Simulation summary

According to PBEsol+SOC, Cr$_2$FeGaN (P4/mmm, No. 123) has a magnetic moment per atom of 0.68 Bohr magnetons per atom.
According to Tersoff (force field), ordered Ge$_{0.875}$Si$_{0.125}$ (Cm, No. 8) (+1.5% uniaxial strain along [100]) has a total energy per atom referenced to zero strain of 2.325 meV atom⁻¹ and an axial stress under uniaxial loading (tensile positive) of 2.243 GPa.
At the PBEsol level, CrFe$_3$S$_4$ (P-43m, No. 215) shows a spin polarization ratio near the Fermi energy of -8.21 % and a largest local spin magnetic moment μ$_{spin}$ of 0.561 μB.
According to LDA, PuCoC2 (Amm2) (+0.75% biaxial strain in the (001) plane) has a magnetic moment per atom of 1.17 Bohr magnetons per atom.
According to LDA, ordered Hf$_{0.5}$Ti$_{1.5}$BiP (P3m1, No. 156) (remark: without LO-TO splitting) has an ω$_{max}$(Γ) of 423 cm⁻¹.
At the PET-MAD-S 1.6 (machine-learned potential) level, Sc$_7$Ge$_2$Te$_2$ (Imm2, No. 44) (-0.75% uniaxial strain along [001]) shows a V/N of 22.3 A^3/atom.
At the r²SCAN level, Ti$_4$RuCo$_4$Ni (P4/mmm, No. 123) (-1.5% biaxial strain in the (001) plane) shows a theoretical band gap E$_g$ of 0.00 eV.
According to PBEsol, Pb$_3$SnSe$_2$Te$_2$ (R3m, No. 160) (remark: doubtful: the gap is so narrow that the bands may be inverted) has a hole effective mass m$_h$* harmonically averaged over directions of 0.081 m_0.